1. AlAs (space group F-43m), Mg on Al's site at the Al core of the 30° Shockley partial, Burgers vector 1/6⟨112⟩, line along ⟨110⟩, glide plane (111), core structure: glide set, with its core atoms paired along the line, one defect per 16.1 Å of line: DFT-r2SCAN Mg nearest-neighbour distance at the dislocation core (q = +1) 2.49 angstrom, Loewdin partial charge of the magnesium atom at the dislocation core, for overall defect charge +1 1.43 e, core-centre distance of the minimum-energy site, charge +1 0.6 angstrom, excess Voronoi cell volume in the defect-free core at its preferred segregation site (charge state +1) 1.9 %
2. AlSb (space group F-43m), Mg on Al's site at the Al core of the 30° Shockley partial, Burgers vector 1/6⟨112⟩, line along ⟨110⟩, glide plane (111), core structure: glide set, with its core atoms paired along the line, one defect per 17.5 Å of line: DFT-r2SCAN Mg nearest-neighbour distance at the dislocation core (q = -1) 2.79 angstrom, Loewdin partial charge of the magnesium atom at the dislocation core, for overall defect charge -1 1.36 e, core-centre distance of the minimum-energy site, charge -1 3.8 angstrom, excess Voronoi cell volume in the defect-free core at its preferred segregation site (charge state -1) 4.5 %
3. AsGa (space group F-43m), Mg on Ga's site at the Ga core of the Frank partial of vacancy type, Burgers vector b = 1/3⟨111⟩, dislocation line ∥ ⟨110⟩, stacking fault plane (111), most stable core found, defect spacing along the line 16.0 Å: DFT-r2SCAN distance between magnesium and its closest atom in the bulk, charge -1 2.54 angstrom, Löwdin partial charge of Mg in the bulk for the -1 charge state 1.43 e